DFT results

Calculations on the recoil ejection of H from the surface of diamond(100)-(2×1), with one H on each dimer atom (kick along the outward normal to the H atom, which has 1 H-C bond to the surface and is outermost, 1.01 nm² cell at 0 K, one trajectory after a recoil of 4.908 eV) with r2SCAN molecular dynamics yield a height of the H atom above its initial position at 1.88 fs of 0.53 Å, a height of the H atom above its initial position at 4.46 fs of 1.05 Å, a height of the H atom above its initial position at 8.46 fs of 1.56 Å and a height of the H atom above its initial position at 14.17 fs of 2.07 Å.